According to PBEsol on HSE06 geometries, Cd on Ga's site next to Mn on Ga's site in wurtzite GaN (P63mc) (charge 0, spin 3/2, about Cs symmetry, nucleus: Ga with 4 N at 1.93 to 2.00 Å, 3.17 Å from the atom with the most spin) (remark: the isotropic part lacks core polarization) has an isotropic hf interaction constant a of ⁶⁹Ga of 17.0 MHz and a dipolar hyperfine coupling T(⁶⁹Ga) (A∥ = A_iso + 2T) of 0.96 MHz.